Computed values

formula	symmetry	case	theory	remark	result	experiment
triclinic PbCdSn2Se4 (lead cadmium tin selenide)	P-1	neutral copper at an interstitial site, 32-atom cell	r2SCAN	-	largest shift of a host atom 0.314 Å	-
monoclinic Cd4ZnTe5 (cadmium zinc telluride)	Cm	(010) surface plane, 6.8 Å film	PBEsol	-	electron affinity 3.7 eV	-
hexagonal MoSTe	P-6m2	phosphorus on the sulfur site, 1 in 8	HSE06	-	computed widest gap near the Fermi level 0.281 eV; computed gap between filled and empty levels 0.000 eV	-
Pt3Pd2	-	(110) film, about 8 Å thick ({100} on the underlying cubic axes), with Cu for the outermost Pd	PBEsol	-	computed band gap 0.0 eV	-
monoclinic MoTa3As3P	Cm	-	r2SCAN	-	lattice constant a 12.03 Å; lattice constant b 3.372 Å; lattice constant c 6.837 Å; density 11.17 g/cm³; mean distance to the nearest neighbour 2.544 Å; β of the conventional cell 106.5 °	-
tetragonal Ir2NiO6 (iridium nickel oxide)	P42/mnm	(001) surface plane, 4.6 Å film	LDA	-	magnetic moment 0.0 μB/atom	-
triclinic Ga5PAs2Sb2	P1	neutral phosphorus-on-gallium antisite (site 2 of 5), 30-atom cell	HSE06	-	computed widest gap near the Fermi level 0.681 eV; computed gap between filled and empty levels 0.681 eV	-
Rb4RhO4	C2/m	-	vdW-DF-cx	-	largest spin moment on one atom 1.500 μB	-
MgLaZn	P31m	Ga substituting for Zn (next to 6 La and 3 Mg), 1 in 9	optB88-vdW	-	density of states within about 0.4 eV of the Fermi level 0.847 states/eV per atom	-
orthorhombic AlMo4GeC2	Amm2	-	r2SCAN	-	density of states within about 0.4 eV of the Fermi level 0.567 states/eV per atom	-
orthorhombic YMnGe (yttrium manganese germanide)	Pnma	molybdenum on the manganese site, 1 in 8	vdW-DF-C09	doubtful: it includes the strain energy of another functional's geometry	substitution energy 0.5 eV	-
monoclinic RbCrCl3 (rubidium chromium chloride)	C2/c	-	MACE-MPA-0 (machine-learned potential)	not the ground state	formation energy -1.5 eV/atom	-
tetragonal CdZn2O3 (cadmium zinc oxide)	I4/mmm	-	PBEsol	-	computed band gap 0.0 eV	-
PtS2	Pbca	sheet, 1 layer	TPSS	-	electron affinity 3.6 eV	-
triclinic Na3LiWO5 (sodium lithium tungsten oxide)	P-1	neutral sodium-on-lithium antisite, 40-atom cell, from the pure elements	HSE06	-	formation energy 0.9 eV	-
rock-salt UAs	-	zinc on the arsenic site, 1 in 16	r2SCAN	-	density of states within about 0.4 eV of the Fermi level 1.351 states/eV per atom; spin polarisation near the Fermi level 61.61 %; largest spin moment on one atom 2.338 μB	-
rhombohedral SnGe3 (tin germanide)	R-3	-	LDA	-	density of states within about 0.2 eV of the Fermi level 0.224 states/eV per atom	-
monoclinic CsAuZnSe2 (cesium gold zinc selenide)	C2/m	-	HSE06	-	computed widest gap near the Fermi level 2.748 eV; computed gap between filled and empty levels 2.748 eV	-
Ir3Pt	R-3m	(11-20) surface, 8.2 Å film	TM	doubtful: it includes the strain energy of another functional's geometry	surface energy 3.3 J/m2	-
monoclinic SnZnAgCuS4	P21	-	r2SCAN	-	density 4.681 g/cm³; mean distance to the nearest neighbour 2.327 Å; lattice constant a 6.822 Å; lattice constant b 6.490 Å; lattice constant c 7.751 Å; β of the conventional cell 90.35 °	-
monoclinic HfY4C3N2	Cm	-	PBEsol	-	formation energy -0.9 eV/atom	-
wurtzite ZnS	-	tellurium on the sulfur site, 12.5% Te	DD-r2SCANH	-	computed widest gap near the Fermi level 3.212 eV; computed gap between filled and empty levels 3.212 eV	undoped ZnS (2H, P63mc): band gap 3.91 eV (2 K, gap at Gamma)
tetragonal intermetallic Ti3Cu4	I4/mmm	tungsten on the titanium site (10-fold site), 1 in 15	r2SCAN	-	substitution energy 1.8 eV	-
monoclinic LiSbS	P21/m	oxygen on the sulfur site, 1 in 8	HSE06	-	computed gap between filled and empty levels 0.000 eV	-
cubic V4PS8	F-43m	neutral vanadium vacancy, 26-atom cell	PBEsol+DMFT	-	largest lasting moment of a d shell in the paramagnet 0.612 μB; largest instantaneous moment of a d shell 1.885 μB	-
TaVP2O10	P4mm	-	PBEsol	-	bulk modulus 103 GPa	-
rhombohedral intermetallic MnPt2Sn4	R-3m	cobalt on the platinum site, 1 in 8	vdW-DF-C09	-	density of states within about 0.4 eV of the Fermi level 0.421 states/eV per atom; spin polarisation near the Fermi level -12.44 %; net spin moment of the cell 14.14 μB; largest spin moment on one atom 3.563 μB	-
triclinic intermetallic Mg5HfAu6	P-1	-	LDA	-	density of states within about 0.4 eV of the Fermi level 0.366 states/eV per atom	-
trigonal MgZnSe2 (magnesium zinc selenide)	P3m1	-	HSE06+D3(BJ)	-	computed widest gap near the Fermi level 2.761 eV; computed gap between filled and empty levels 2.761 eV	-
cubic intermetallic LaScAl2	Fm-3m	neutral aluminum vacancy, 64-atom cell, from the pure elements	HSE06	doubtful: it includes the strain energy of another functional's geometry	formation energy 1.1 eV	-
tetragonal Ra2TeF2	I4/mmm	antimony on the tellurium site, 1 in 5	BEEF-vdW	doubtful: the cell's symmetry or starting geometry may have kept it from a lower structure	substitution energy 2.4 eV	-
rhombohedral BiSbSeTe2	R-3m	ultrathin sheet, 3 layers	PBEsol+D3	doubtful	ionization potential 4.9 eV	-